Crystal, Space group, expt., Theory, Shear elastic modulus [GPa], E-modulus [GPa], ν, Density [g cm⁻³], Bulk modulus of elasticity [GPa], Elastic anisotropy (universal index)
La2NiPdZn4, Amm2, -, r2SCAN meta-GGA, 25.9, 69.9, 0.35, 7.59, 73.3, 2.5
C4H12AgNS5, Cc, -, r2SCAN+rVV10, 4.6, 12.3, 0.33, 2.02, 12.5, 0.98
BaTh(PO4)2, C2/c, -, r2SCAN meta-GGA, 25.8, 69.5, 0.35, 5.71, 73.9, 2.1
RhPTe, P2_13, -, r2SCAN meta-GGA, 94.2, 231, 0.23, 7.79, 141, 0.27
Au6Zn8Ga, R-3, -, r2SCAN meta-GGA, 28.7, 79.2, 0.38, 11.4, 110, 0.58
ScMgPtAu, F-43m, -, r2SCAN meta-GGA, 39.8, 108, 0.35, 10.9, 122, 0.82
ordered Ba0.2Sr0.8NbO3, P4/mmm, -, r2SCAN meta-GGA, 92.4, 238, 0.29, 5.96, 189, 0.51
K2NbF7, P2_1/c, density = 3.21 g/cm³ (monoclinic), r2SCAN meta-GGA, 13.8, 35.5, 0.29, 3.25, 27.5, 0.30